- CaLa$_{2}$Mg$_{2}$ in Cmcm: r²SCAN field gradient Vzz (Ca) 1.28 ×10²¹ V/m², field gradient's asymmetry (Ca) 0.70, quadrupole coupling size (Ca) 1.26 MHz, highest NQR line (Ca) 0.256 MHz
- ScTi$_{5}$N$_{4}$ in C2/m: r²SCAN field gradient Vzz (Sc) -2.52 ×10²¹ V/m², field gradient's asymmetry (Sc) 0.21, quadrupole coupling size (Sc) 13.4 MHz, highest NQR line (Sc) 2.85 MHz
- SnO in Pca21: r2SCAN+rVV10 field gradient Vzz (Sn) -26.4 ×10²¹ V/m², field gradient's asymmetry (Sn) 0.24, field gradient Vzz (O) -7.20 ×10²¹ V/m², field gradient's asymmetry (O) 0.22, quadrupole coupling size (O) 4.46 MHz, highest NQR line (O) 1.33 MHz
- La$_{3}$Al$_{2}$MoO$_{9}$ in P$\bar{3}$m1: r2SCAN+U field gradient Vzz (Al) 0.082 ×10²¹ V/m², field gradient's asymmetry (Al) 0.03, quadrupole coupling size (Al) 0.291 MHz, highest NQR line (Al) 0.087 MHz, field gradient Vzz (Mo) -2.64 ×10²¹ V/m², field gradient's asymmetry (Mo) 0.03